DFT results

crystal; symmetry; system; method; remark; work function [eV]
PtTa; P4/mmm; (101) surface plane, 18.4 Å film; GGA-PBEsol; -; 4.94
VNi2Zn; P4/mmm; (110) surface, 3.6 Å film; HISS; -; 4.40
NiTa2S4; P-3m1; isolated sheet, 1 layer; rVV10; -; 5.76
Ni5Ge; Cmmm; (100) surface, 10.6 Å film; HSE06 hybrid DFT; doubtful: the run may have ended in a false, metastable or unconverged electronic or spin state; 4.55
LaPtBN; P4/nmm; (100) surface, 9.5 Å film; DFT-LDA; -; 3.45
Cu2Ni; P-3m1; (0001) surface plane, 12.2 Å film; DFT-LDA; -; 5.26
Zn2Au5; C2/c; (001) surface plane, 7.3 Å film; r2SCAN meta-GGA; -; 4.92
B3N2As; I-4m2; (100) surface plane, 8.5 Å film; LAK; doubtful; 3.81
MnHf4; I4/m; (110) surface plane, 10.9 Å film; GGA-PBEsol; -; 3.76
SnAg6Sr2; -; (10-10) surface slab, about 10 Å thick (on the ordered crystal's own axes), with Li for the outermost Ag; vdW-DF-cx; -; 1.81
Sn4CuCo2; R-3m; (10-11) surface plane, 3.5 Å film; r2SCAN meta-GGA; -; 4.35
Ti2NbTe6; C2/m; isolated sheet, 2 layers; DFT-LDA; -; 4.95
HfZrTiS6; -; Cl substituting for S (next to 2 Hf and 1 Zr) in a sheet, 5.56% Cl; r2SCAN meta-GGA; -; 5.44
Y2Mg; Cmcm; (001) surface plane, 13.5 Å film; r2SCAN meta-GGA; -; 3.44
Y2Ni2Ga; Immm; (100) surface, 8.3 Å film; HSE12s; -; 3.51
Ta2CN; Cmc2_1; (110) surface plane, 4.1 Å film; HSE06 hybrid DFT; -; 2.94